Relaxed structures from a DFT study of O on Si's site at the intrinsic stacking fault on (111) in SiC (F-43m)

They can include metastable forms, forms that only their symmetry keeps from distorting, and reference structures, such as a clean host or a free molecule. Many lattices were held, and may come from another functional. Learned potentials proposed many of the starting structures, and made any amorphous part.

A periodic cell with the fault and a point defect at one site (132 C, 1 O and 131 Si atoms), relaxed in r2SCAN:
264
Lattice="9.2362 -5.3325 0 0 10.6651 0 0 0 27.6685" pbc="T T T"
C 4.619 -2.667 1.877
C 7.698 -2.667 1.877
C 0.002 -0.001 1.877
C 3.08 0 1.876
C 6.159 0 1.877
C 1.541 2.666 1.877
C 4.62 2.666 1.877
C 7.699 2.666 1.877
C 0.001 5.332 1.877
C 3.08 5.331 1.878
C 6.159 5.332 1.877
C 1.541 7.998 1.877
Si 1.541 -0.89 2.505
Si 4.62 -0.89 2.505
Si 7.698 -0.89 2.506
Si 0.001 1.776 2.506
Si 3.08 1.776 2.506
Si 6.16 1.776 2.506
Si 1.541 4.442 2.506
Si 4.62 4.442 2.506
Si 7.698 4.442 2.506
Si 0.002 7.108 2.506
Si 3.08 7.108 2.506
Si 6.159 7.108 2.506
C 4.619 -0.894 4.391
C 7.698 -0.895 4.393
C 0 1.771 4.393
C 3.08 1.771 4.393
C 6.16 1.771 4.393
C 1.54 4.437 4.393
C 4.619 4.437 4.393
C 7.698 4.437 4.393
C 0.002 7.104 4.393
C 3.08 7.103 4.393
C 6.158 7.103 4.393
C 1.541 9.771 4.391
Si 6.158 -1.784 5.02
Si 1.54 0.882 5.021
Si 4.62 0.882 5.021
Si 7.699 0.881 5.022
Si 0.001 3.548 5.022
Si 3.08 3.548 5.021
Si 6.159 3.548 5.022
Si 1.541 6.213 5.022
Si 4.619 6.213 5.022
Si 7.696 6.213 5.022
Si 0.002 8.881 5.02
Si 3.08 8.881 5.02
C 6.157 -1.789 6.905
C 1.539 0.878 6.907
C 4.619 0.878 6.907
C 7.7 0.876 6.91
C 0 3.542 6.909
C 3.079 3.543 6.909
C 6.158 3.542 6.91
C 1.541 6.208 6.909
C 4.618 6.208 6.909
C 7.694 6.208 6.91
C 0.001 8.876 6.906
C 3.079 8.876 6.906
Si 7.695 -2.679 7.535
Si 3.079 -0.011 7.534
Si 6.159 -0.013 7.535
Si 1.54 2.654 7.538
Si 4.618 2.654 7.538
Si 7.7 2.654 7.535
Si 0.003 5.317 7.541
Si 3.079 5.318 7.54
Si 6.155 5.317 7.541
Si 1.54 7.985 7.533
Si 4.618 7.985 7.533
Si -0.001 10.653 7.535
C 7.692 -2.683 9.42
C 3.079 -0.016 9.42
C 6.158 -0.016 9.421
C 1.541 2.649 9.426
C 4.617 2.648 9.426
C 7.701 2.65 9.42
C 0.006 5.311 9.432
C 3.079 5.313 9.43
C 6.152 5.311 9.432
C 1.54 7.979 9.418
C 4.617 7.979 9.418
C -0.001 10.649 9.421
Si 9.233 -3.569 10.046
Si 4.617 -0.909 10.043
Si 6.161 1.763 10.047
Si 3.078 7.091 10.05
Si 1.54 9.756 10.043
Si 7.696 -0.907 10.051
Si 3.079 1.758 10.052
Si 1.547 4.42 10.067
Si 4.611 4.419 10.067
Si 7.698 4.426 10.051
Si 0.003 7.091 10.05
Si 6.154 7.091 10.05
C 9.231 -3.567 11.925
C 4.615 -0.917 11.922
C 7.694 -0.908 11.937
C 6.162 1.765 11.926
C 7.699 4.425 11.937
C 0.005 7.086 11.935
C 3.078 7.085 11.936
C 6.152 7.086 11.935
C 1.541 9.747 11.921
C 3.078 1.741 11.955
C 1.554 4.409 11.968
C 4.603 4.409 11.968
Si 6.153 -1.798 12.565
Si 9.234 -1.796 12.571
Si 1.529 0.857 12.564
Si 4.627 0.858 12.563
Si 7.697 0.872 12.565
Si 3.078 3.484 12.63
Si 6.159 3.536 12.572
Si 1.544 6.196 12.573
Si 4.613 6.196 12.572
Si 7.696 6.205 12.565
Si 0.004 8.867 12.565
Si 3.078 8.866 12.559
C 1.353 0.776 14.39
C 4.8 0.779 14.392
C 3.078 8.865 14.449
C 6.156 -1.805 14.456
C 9.23 -1.785 14.463
C 7.717 0.878 14.455
C 6.163 3.548 14.463
C 1.55 6.197 14.464
C 4.607 6.198 14.463
C 7.676 6.21 14.455
C 0 8.859 14.456
C 3.079 3.505 14.599
Si 9.216 -3.556 15.084
Si 4.607 -0.906 15.083
Si 7.687 -0.895 15.084
Si 6.176 1.778 15.084
Si 1.515 4.434 15.125
Si 4.642 4.435 15.125
Si 7.706 4.437 15.084
Si 0.01 7.094 15.088
Si 3.078 7.097 15.091
Si 6.147 7.095 15.088
Si 1.549 9.759 15.083
O 3.083 2.079 15.295
C 3.08 1.898 16.902
C 6.155 -3.536 16.979
C 9.221 -3.532 16.969
C 1.546 -0.869 16.969
C 4.612 -0.868 16.969
C 7.692 -0.872 16.977
C 6.173 1.801 16.969
C 1.523 4.475 17.002
C 4.635 4.475 17.002
C 7.702 4.461 16.978
C 0.003 7.129 16.979
C 3.079 7.125 16.984
Si 1.535 0.926 17.538
Si 4.623 0.926 17.539
Si 7.693 -4.427 17.601
Si 3.079 -1.758 17.603
Si 6.153 -1.757 17.6
Si 9.226 -1.76 17.611
Si 7.701 0.906 17.601
Si 3.079 3.628 17.619
Si 6.168 3.573 17.611
Si 1.534 6.249 17.614
Si 4.623 6.249 17.615
Si 0.005 8.908 17.6
C 1.554 0.922 19.447
C 4.605 0.922 19.447
C 7.697 -4.423 19.486
C 3.08 -1.757 19.487
C 6.154 -1.756 19.485
C 9.232 -1.758 19.493
C 7.698 0.91 19.486
C 3.08 3.582 19.494
C 6.163 3.574 19.493
C 1.539 6.244 19.497
C 4.62 6.244 19.497
C 0.005 8.909 19.486
Si 4.618 -2.644 20.119
Si 7.693 -2.646 20.117
Si 0.008 0.025 20.098
Si 3.08 0.025 20.095
Si 6.151 0.025 20.098
Si 9.235 0.02 20.119
Si 1.54 2.688 20.109
Si 4.62 2.688 20.109
Si 7.702 2.686 20.117
Si 3.079 5.359 20.125
Si 6.16 5.352 20.119
Si 1.541 8.021 20.119
C 4.619 -2.649 22.004
C 7.696 -2.65 22.002
C 0.007 0.021 21.99
C 3.08 0.02 21.988
C 6.153 0.021 21.99
C 1.541 2.682 21.996
C 4.62 2.682 21.997
C 7.701 2.683 22.002
C 0 5.349 22.004
C 3.08 5.35 22.007
C 6.16 5.349 22.004
C 1.541 8.017 22.004
Si 6.158 -3.539 22.631
Si 1.543 -0.87 22.624
Si 4.617 -0.87 22.624
Si 7.694 -0.871 22.625
Si 0.001 1.794 22.626
Si 3.08 1.794 22.625
Si 6.159 1.795 22.626
Si 1.54 4.459 22.63
Si 4.62 4.459 22.63
Si 7.703 4.461 22.625
Si 0.002 7.126 22.632
Si 3.08 7.127 22.633
C 6.159 -3.544 24.517
C 1.542 -0.876 24.512
C 4.619 -0.876 24.512
C 7.696 -0.876 24.513
C 0.001 1.789 24.513
C 3.08 1.789 24.513
C 6.159 1.789 24.513
C 1.54 4.454 24.516
C 4.62 4.454 24.516
C 7.701 4.456 24.513
C 0.002 7.121 24.517
C 3.08 7.122 24.518
Si 7.699 -4.433 25.143
Si 3.08 -1.766 25.143
Si 6.158 -1.766 25.143
Si 1.541 0.9 25.142
Si 4.62 0.9 25.142
Si 7.698 0.899 25.143
Si 0 3.566 25.142
Si 3.08 3.565 25.143
Si 6.161 3.566 25.142
Si 1.541 6.231 25.145
Si 4.62 6.231 25.145
Si 0.003 8.899 25.143
C 7.699 -4.439 27.03
C 3.08 -1.772 27.03
C 6.159 -1.772 27.03
C 1.541 0.894 27.029
C 4.62 0.894 27.029
C 7.698 0.894 27.03
C 0.001 3.56 27.029
C 3.08 3.56 27.03
C 6.16 3.56 27.029
C 1.541 6.226 27.031
C 4.62 6.226 27.031
C 0.002 8.893 27.03
Si 4.62 -2.662 27.658
Si 7.698 -2.662 27.658
Si 0.002 0.005 27.658
Si 3.081 0.005 27.658
Si 6.159 0.005 27.659
Si 1.541 2.671 27.658
Si 4.62 2.671 27.658
Si 7.699 2.671 27.658
Si 0.001 5.337 27.659
Si 3.08 5.336 27.659
Si 6.16 5.337 27.659
Si 1.541 8.003 27.659

A periodic cell with the fault and a point defect at one site (132 C, 1 O and 131 Si atoms), relaxed in r2SCAN:
264
Lattice="9.2362 -5.3325 0 0 10.6651 0 0 0 27.6685" pbc="T T T"
C 4.618 -2.666 1.876
C 7.697 -2.666 1.877
C 0 0 1.876
C 3.079 0 1.876
C 6.158 0 1.876
C 1.539 2.667 1.877
C 4.618 2.666 1.876
C 7.697 2.667 1.876
C 0 5.333 1.876
C 3.079 5.333 1.876
C 6.158 5.333 1.876
C 1.54 7.999 1.876
Si 6.158 -3.555 2.504
Si 1.54 -0.888 2.503
Si 4.618 -0.889 2.503
Si 7.697 -0.888 2.503
Si 0 1.778 2.504
Si 3.079 1.778 2.503
Si 6.158 1.778 2.503
Si 1.539 4.444 2.504
Si 4.618 4.444 2.503
Si 7.697 4.444 2.503
Si 0 7.11 2.504
Si 3.079 7.11 2.503
C 6.158 -3.555 4.39
C 1.54 -0.888 4.389
C 4.618 -0.889 4.389
C 7.697 -0.889 4.389
C 0 1.778 4.39
C 3.079 1.778 4.389
C 6.158 1.778 4.389
C 1.539 4.444 4.39
C 4.618 4.444 4.389
C 7.697 4.444 4.389
C 0 7.111 4.39
C 3.079 7.11 4.389
Si 7.697 -4.444 5.018
Si 3.079 -1.778 5.016
Si 6.157 -1.778 5.016
Si 1.539 0.889 5.016
Si 4.618 0.889 5.015
Si 7.697 0.889 5.016
Si 0 3.556 5.017
Si 3.079 3.555 5.016
Si 6.158 3.555 5.016
Si 1.539 6.222 5.018
Si 4.618 6.221 5.016
Si 0.001 8.888 5.016
C 7.696 -4.444 6.905
C 3.079 -1.778 6.901
C 6.157 -1.778 6.901
C 1.539 0.889 6.902
C 4.618 0.889 6.9
C 7.697 0.89 6.901
C -0.001 3.556 6.904
C 3.079 3.556 6.902
C 6.159 3.555 6.901
C 1.539 6.222 6.905
C 4.618 6.22 6.902
C 0.001 8.889 6.902
Si 7.695 -2.666 7.531
Si 0 0 7.531
Si 3.079 -0.001 7.526
Si 6.157 0 7.528
Si 9.235 0.001 7.531
Si 1.539 2.666 7.529
Si 4.619 2.667 7.526
Si 7.699 2.667 7.528
Si 3.079 5.332 7.531
Si 6.157 5.331 7.532
Si 1.54 8 7.532
Si 4.618 7.997 7.528
C 7.694 -2.665 9.417
C 0 0.002 9.418
C 3.08 -0.001 9.41
C 6.156 0.001 9.412
C 9.234 0.002 9.417
C 1.54 2.666 9.415
C 4.62 2.666 9.41
C 7.7 2.668 9.413
C 3.078 5.332 9.418
C 6.156 5.33 9.42
C 1.541 8.002 9.42
C 4.619 7.995 9.413
Si 9.234 -3.552 10.04
Si 1.542 -0.884 10.045
Si 4.618 -0.893 10.038
Si 7.693 -0.886 10.044
Si 3.084 1.774 10.031
Si 6.161 1.779 10.038
Si 1.535 4.444 10.04
Si 4.615 4.439 10.045
Si 7.697 4.443 10.045
Si 0.001 7.113 10.046
Si 3.08 7.11 10.045
Si 6.155 7.108 10.046
C 9.234 -3.549 11.925
C 1.544 -0.876 11.937
C 4.617 -0.898 11.915
C 7.689 -0.885 11.931
C 3.093 1.769 11.918
C 6.165 1.782 11.915
C 1.533 4.442 11.925
C 4.609 4.433 11.937
C 7.698 4.443 11.932
C 0.005 7.116 11.934
C 3.079 7.109 11.932
C 6.155 7.103 11.934
Si 1.553 0.915 12.54
Si 3.062 3.53 12.54
Si 7.699 -4.446 12.56
Si 3.085 -1.774 12.561
Si 6.151 -1.782 12.565
Si 9.226 -1.771 12.559
Si 4.637 0.877 12.566
Si 7.697 0.896 12.565
Si 6.157 3.548 12.561
Si 1.542 6.22 12.56
Si 4.612 6.209 12.564
Si 0.008 8.898 12.564
C 4.801 0.783 14.391
C 1.577 1.029 14.445
C 2.976 3.452 14.444
C 7.709 -4.45 14.453
C 3.09 -1.778 14.454
C 6.159 -1.814 14.456
C 9.208 -1.762 14.452
C 7.729 0.905 14.456
C 6.163 3.545 14.454
C 1.551 6.213 14.452
C 4.597 6.165 14.457
C 0.038 8.934 14.457
O 2.796 1.939 14.935
Si 9.219 -3.519 15.096
Si 4.628 -0.896 15.087
Si 7.681 -0.88 15.083
Si 1.601 -0.826 15.096
Si 6.168 1.772 15.087
Si 1.499 4.44 15.096
Si 4.594 4.358 15.096
Si 7.705 4.445 15.086
Si 0.027 7.13 15.085
Si 3.081 7.102 15.086
Si 6.153 7.077 15.085
C 9.229 -3.55 16.981
C 1.547 -0.878 16.979
C 4.625 -0.899 16.977
C 7.695 -0.888 16.978
C 6.169 1.775 16.976
C 1.531 4.447 16.981
C 4.612 4.431 16.979
C 7.696 4.442 16.978
C 0.007 7.116 16.976
C 3.079 7.11 16.978
C 6.155 7.1 16.976
C 3.074 1.78 17.178
Si 3.085 -1.775 17.606
Si 6.159 -1.784 17.602
Si 9.231 -1.775 17.611
Si 1.521 0.887 17.615
Si 4.634 0.879 17.577
Si 7.703 0.89 17.602
Si 6.158 3.547 17.605
Si 3.071 3.572 17.615
Si 1.54 6.227 17.606
Si 4.616 6.216 17.6
Si 7.692 6.217 17.606
Si 0.003 8.892 17.6
C 3.079 -1.777 19.49
C 6.159 -1.781 19.489
C 9.234 -1.777 19.495
C 1.53 0.888 19.507
C 4.621 0.887 19.489
C 7.7 0.889 19.489
C 3.074 3.563 19.507
C 6.157 3.554 19.49
C 1.539 6.224 19.492
C 4.616 6.22 19.488
C 7.694 6.22 19.492
C 0 8.889 19.488
Si 4.618 -2.667 20.117
Si 7.696 -2.668 20.121
Si 3.079 0.001 20.116
Si 6.162 -0.003 20.116
Si 1.536 2.668 20.125
Si 4.617 2.665 20.116
Si 7.697 2.666 20.117
Si 0 5.334 20.12
Si 3.077 5.34 20.126
Si 6.155 5.331 20.118
Si 9.229 5.33 20.125
Si 1.539 8.001 20.118
C 4.618 -2.666 22.004
C 7.696 -2.667 22.006
C 3.079 0.001 22.004
C 6.158 0 22.004
C 1.538 2.667 22.01
C 4.618 2.666 22.004
C 7.697 2.666 22.004
C 0 5.333 22.006
C 3.078 5.335 22.01
C 6.156 5.332 22.005
C 9.233 5.332 22.01
C 1.539 8 22.005
Si 6.156 -3.555 22.632
Si 9.235 -3.555 22.635
Si 1.539 -0.888 22.633
Si 4.618 -0.889 22.631
Si 7.697 -0.889 22.632
Si 3.078 1.778 22.632
Si 6.157 1.777 22.631
Si 1.539 4.445 22.635
Si 4.617 4.444 22.633
Si 7.694 4.443 22.634
Si 0 7.111 22.632
Si 3.078 7.112 22.634
C 6.157 -3.555 24.518
C 1.539 -0.888 24.519
C 4.618 -0.889 24.517
C 7.697 -0.889 24.518
C -0.001 1.778 24.52
C 3.079 1.778 24.518
C 6.157 1.777 24.517
C 1.539 4.444 24.52
C 4.618 4.444 24.519
C 7.696 4.444 24.519
C 0 7.111 24.518
C 3.078 7.111 24.519
Si 7.696 -4.444 25.146
Si 3.079 -1.777 25.146
Si 6.157 -1.777 25.145
Si 1.539 0.889 25.146
Si 4.618 0.889 25.145
Si 7.697 0.889 25.145
Si 0 3.555 25.147
Si 3.078 3.555 25.146
Si 6.157 3.555 25.146
Si 1.539 6.222 25.146
Si 4.618 6.221 25.146
Si 0 8.888 25.146
C 7.696 -4.444 27.032
C 3.079 -1.777 27.032
C 6.157 -1.777 27.031
C 1.539 0.889 27.032
C 4.618 0.889 27.031
C 7.697 0.889 27.031
C 0 3.555 27.032
C 3.079 3.555 27.032
C 6.157 3.555 27.032
C 1.539 6.222 27.032
C 4.618 6.221 27.032
C 0 8.888 27.032
Si 4.618 -2.666 27.659
Si 7.697 -2.666 27.659
Si 0 0 27.659
Si 3.079 0 27.659
Si 6.158 0 27.658
Si 1.539 2.667 27.659
Si 4.618 2.666 27.659
Si 7.697 2.667 27.659
Si 0 5.333 27.659
Si 3.079 5.333 27.659
Si 6.157 5.333 27.659
Si 1.539 7.999 27.659

A periodic cell with the fault and a point defect at one site (132 C, 1 O and 131 Si atoms), relaxed in r2SCAN:
264
Lattice="9.2362 -5.3325 0 0 10.6651 0 0 0 27.6685" pbc="T T T"
C 4.619 -2.659 1.879
C 7.698 -2.659 1.878
C 0.001 0.008 1.878
C 3.079 0.008 1.879
C 6.157 0.007 1.878
C 1.54 2.675 1.88
C 4.619 2.674 1.878
C 7.698 2.673 1.879
C 0.001 5.341 1.879
C 3.08 5.341 1.879
C 6.159 5.34 1.878
C 1.54 8.006 1.88
Si 6.159 -3.547 2.507
Si 1.54 -0.88 2.508
Si 4.618 -0.88 2.507
Si 7.697 -0.88 2.506
Si 0.001 1.786 2.507
Si 3.079 1.786 2.507
Si 6.158 1.786 2.507
Si 1.54 4.455 2.508
Si 4.619 4.452 2.506
Si 7.699 4.452 2.507
Si 0.001 7.119 2.509
Si 3.079 7.119 2.509
C 6.159 -3.542 4.393
C 1.54 -0.875 4.395
C 4.617 -0.875 4.393
C 7.697 -0.875 4.392
C 0.001 1.792 4.394
C 3.079 1.792 4.394
C 6.157 1.79 4.393
C 1.54 4.462 4.396
C 4.62 4.458 4.392
C 7.7 4.457 4.393
C 0.001 7.125 4.397
C 3.08 7.125 4.397
Si 7.7 -4.43 5.022
Si 3.078 -1.762 5.026
Si 6.156 -1.763 5.019
Si 1.54 0.904 5.023
Si 4.617 0.903 5.022
Si 7.697 0.903 5.022
Si 0.001 3.572 5.02
Si 3.08 3.572 5.02
Si 6.16 3.57 5.019
Si 1.54 6.241 5.03
Si 4.62 6.235 5.022
Si 0.002 8.903 5.026
C 7.701 -4.425 6.909
C 3.078 -1.756 6.915
C 6.154 -1.758 6.903
C 1.54 0.908 6.91
C 4.616 0.907 6.909
C 7.696 0.907 6.909
C 0.001 3.577 6.905
C 3.079 3.577 6.905
C 6.162 3.575 6.903
C 4.62 6.24 6.909
C 1.54 6.251 6.923
C 0.002 8.908 6.915
Si 4.618 -2.647 7.537
Si 7.695 -2.644 7.527
Si 0.004 0.02 7.543
Si 3.076 0.02 7.543
Si 6.155 0.019 7.535
Si 1.54 2.689 7.532
Si 4.621 2.689 7.527
Si 7.698 2.685 7.537
Si 0 5.355 7.539
Si 3.08 5.355 7.539
Si 6.161 5.351 7.535
Si 1.54 8.034 7.56
C 4.616 -2.646 9.422
C 7.689 -2.637 9.406
C 0.001 0.027 9.435
C 3.078 0.026 9.435
C 6.154 0.02 9.422
C 1.54 2.691 9.413
C 4.627 2.695 9.406
C 7.7 2.686 9.422
C 0.001 5.359 9.425
C 3.079 5.359 9.425
C 6.162 5.353 9.422
C 1.54 8.053 9.471
Si 6.158 -3.535 10.046
Si 7.696 -0.867 10.047
Si 0.003 1.805 10.04
Si 3.077 1.805 10.04
Si 6.158 1.798 10.046
Si 1.54 4.465 10.047
Si 4.62 4.465 10.047
Si 4.617 -0.871 10.054
Si 1.54 -0.811 10.113
Si 7.699 4.461 10.054
Si 0.001 7.137 10.06
Si 3.079 7.137 10.06
C 6.141 -3.545 11.931
C 9.062 -3.446 11.863
C 4.621 -0.885 11.939
C 7.693 -0.865 11.932
C 6.174 1.788 11.931
C 3.254 1.886 11.863
C 7.695 4.447 11.939
C 1.54 4.464 11.931
C 4.622 4.467 11.932
C 0.006 7.127 11.943
C 3.074 7.127 11.943
C 1.54 -0.855 12.073
Si 3.102 -1.776 12.604
Si 6.164 -1.773 12.563
Si 4.63 0.888 12.56
Si 7.702 0.899 12.568
Si 0.01 3.569 12.56
Si 3.07 3.569 12.56
Si 6.152 3.559 12.563
Si 9.214 3.557 12.604
Si 1.54 6.231 12.57
Si 4.614 6.232 12.568
Si 7.686 6.22 12.559
O 1.54 0.571 12.779
C 1.54 0.762 14.387
C 4.632 0.862 14.446
C 0.006 3.531 14.446
C 3.073 3.531 14.446
C 7.684 6.195 14.445
C 6.161 -1.798 14.455
C 7.698 0.865 14.459
C 6.155 3.534 14.455
C 9.221 3.519 14.48
C 1.54 6.204 14.461
C 4.618 6.198 14.458
C 3.095 8.852 14.481
Si 9.234 -3.597 15.021
Si 3.081 1.736 15.021
Si 4.627 -0.91 15.093
Si 7.699 -0.915 15.083
Si 9.231 1.745 15.097
Si 6.16 1.758 15.085
Si 1.54 4.421 15.082
Si 4.616 4.418 15.083
Si 7.689 4.422 15.093
Si 3.085 7.078 15.097
Si 6.156 7.09 15.085
Si 1.54 9.699 15.105
C 0.013 1.744 16.936
C 3.067 1.744 16.936
C 4.622 -0.912 16.981
C 7.699 -0.914 16.974
C 6.157 1.755 16.975
C 9.235 1.751 16.985
C 1.54 4.423 16.972
C 4.617 4.419 16.974
C 7.694 4.421 16.98
C 3.081 7.084 16.984
C 6.159 7.088 16.975
C 1.54 9.745 16.984
Si 6.16 -1.8 17.604
Si 1.54 0.862 17.59
Si 4.614 0.867 17.591
Si 7.695 0.864 17.604
Si 0.004 3.526 17.587
Si 3.075 3.526 17.587
Si 6.155 3.532 17.604
Si 9.232 3.529 17.608
Si 1.54 6.197 17.607
Si 4.62 6.196 17.604
Si 7.702 6.2 17.591
Si 3.084 8.861 17.608
C 6.158 -1.796 19.489
C 1.54 0.87 19.479
C 4.614 0.873 19.48
C 7.695 0.869 19.489
C 0.001 3.532 19.477
C 3.078 3.532 19.478
C 6.158 3.537 19.489
C 1.54 6.201 19.49
C 4.62 6.202 19.489
C 7.701 6.206 19.48
C 0 8.868 19.491
C 3.08 8.868 19.491
Si 7.698 -2.684 20.113
Si 3.078 -0.017 20.113
Si 6.155 -0.017 20.113
Si 1.54 2.647 20.11
Si 4.617 2.649 20.113
Si 7.696 2.648 20.118
Si 0 5.312 20.113
Si 3.08 5.312 20.113
Si 6.161 5.316 20.113
Si 1.54 7.98 20.118
Si 4.62 7.98 20.118
Si 0.001 10.649 20.113
C 7.698 -2.678 22
C 3.079 -0.011 22
C 6.156 -0.011 22.001
C 1.54 2.654 21.998
C 4.618 2.654 22
C 7.697 2.654 22.003
C 0 5.319 22
C 3.08 5.319 22
C 6.16 5.321 22.001
C 1.54 7.986 22.004
C 4.619 7.986 22.003
C 0.001 10.654 22
Si 4.618 -0.9 22.63
Si 7.696 -0.9 22.629
Si 0.001 1.767 22.629
Si 3.079 1.767 22.629
Si 6.157 1.767 22.63
Si 1.54 4.432 22.628
Si 4.62 4.433 22.629
Si 7.698 4.433 22.63
Si 0 7.098 22.63
Si 3.08 7.098 22.63
Si 6.159 7.099 22.63
Si 1.54 9.766 22.63
C 4.618 -0.894 24.517
C 7.697 -0.894 24.516
C 0.001 1.772 24.516
C 3.079 1.772 24.516
C 6.158 1.772 24.517
C 1.54 4.438 24.516
C 4.619 4.438 24.516
C 7.698 4.438 24.517
C 0.001 7.104 24.517
C 3.079 7.104 24.517
C 6.159 7.105 24.517
C 1.54 9.771 24.517
Si 6.158 -1.782 25.145
Si 1.54 0.885 25.145
Si 4.618 0.884 25.145
Si 7.697 0.884 25.145
Si 0 3.551 25.144
Si 3.08 3.551 25.144
Si 6.158 3.551 25.145
Si 1.54 6.216 25.145
Si 4.619 6.217 25.145
Si 7.698 6.217 25.145
Si 0.001 8.883 25.145
Si 3.079 8.883 25.145
C 7.698 -4.443 27.032
C 3.079 -1.777 27.032
C 6.158 -1.777 27.032
C 1.54 0.89 27.032
C 4.618 0.89 27.032
C 7.697 0.89 27.032
C 0.001 3.556 27.032
C 3.079 3.556 27.032
C 6.159 3.556 27.032
C 1.54 6.222 27.032
C 4.619 6.222 27.032
C 0.001 8.888 27.032
Si 4.619 -2.664 27.66
Si 7.698 -2.664 27.66
Si 0.001 0.002 27.66
Si 3.079 0.002 27.66
Si 6.158 0.002 27.66
Si 1.54 2.669 27.66
Si 4.619 2.668 27.66
Si 7.698 2.668 27.66
Si 0.001 5.335 27.66
Si 3.08 5.335 27.66
Si 6.159 5.334 27.66
Si 1.54 8.001 27.661
